DFT results

Calculations on LaSc2NO2 [P-3m1] with r²SCAN yield an atomic volume of 13 Å³/atom.